Computed values

YCu2Al4 in Pnma was studied in r2SCAN, where its electrons per atom (filled shells, Y 4d) equals 2.5, its band centre from the Fermi level (filled shells, Y 4d) equals -2.56 eV, its electrons per atom (filled shells, Cu 3d) equals 9.7, its band centre from the Fermi level (filled shells, Cu 3d) equals -4.04 eV, its electrons per atom (filled shells, Al 3p) equals 2.3 and its band centre from the Fermi level (filled shells, Al 3p) equals -3.49 eV.
Within r2SCAN, La₂PdRu in P4/mmm is found to have a states at the Fermi level per eV per atom of its element (La 5d) of 0.21, a states at the Fermi level per eV per atom of its element (La 4f) of 0.028, a states at the Fermi level per eV per atom of its element (Ru 4d) of 0.20 and a states at the Fermi level per eV per atom of its element (Pd 4d) of 0.049.
CuGaTi₂ in P4/mmm was studied in r2SCAN, where its absorption of a small sphere in water (400 to 700 nm) equals 17 μm²/μm³ and its absorption of a small sphere in water (700 to 1350 nm) equals 7.1 μm²/μm³.
Within r2SCAN, La2Rh4CuSb3 in P-4m2 is found to have a mean Bader basin volume (La) of 21.8 Å³, a mean Bader basin volume (Rh) of 20.8 Å³, a mean Bader basin volume (Cu) of 14.4 Å³ and a mean Bader basin volume (Sb) of 21.9 Å³.
Ge₂La₂OSc₂ in I4/mmm was studied in r2SCAN, where its permittivity at 633 nm (ε1) equals 4.4 and its permittivity at 633 nm (ε2) equals 16.
CaCu₃Sc₂ in P4/mmm was studied in r2SCAN, where its mean Bader basin volume (Ca) equals 14.7 Å³, its mean Bader basin volume (Sc) equals 11.7 Å³ and its mean Bader basin volume (Cu) equals 24.2 Å³.
Within r2SCAN shifted to the HSE06 gap, RbFeTiS3 in Cmcm is found to have a calculated onset above band gap of 0.20 eV, an onset of direct absorption at 10 per μm of 1.33 eV, a direct absorption at 589 nm of 50 per μm and an efficiency of an ideal solar cell 0.5 μm thick by direct absorption of 26.7 %.
Within r2SCAN, Ga₄ScZr in Imm2 is found to have a colour CIELAB (L*) of 77, a colour CIELAB (a*) of 1, a colour CIELAB (b*) of -1 and a colour CIELAB (C*) of 2.
Within r2SCAN, CrMnMo in Imma is found to have a site moments (Mo) of 0.12 μB, a site moments (Cr) of -0.78 μB and a site moments (Mn) of 2.25 μB.
Within r2SCAN, YMgGa6 in P4/mmm is found to have an energy of formation of -0.3 eV/atom.
Within r2SCAN, CuLaNi₂ in R-3m is found to have a reflectance (450 nm) of 55 %, a reflectance (550 nm) of 55 %, a reflectance (633 nm) of 58 % and a reflectance (650 nm) of 59 %.
Ca₃Cu₂Ga₄ in C2/m was studied in r2SCAN, where its nearest neighbours (Cu–Ga) equals 2.44 Å and its nearest neighbours (Ca–Ga) equals 3.09 Å.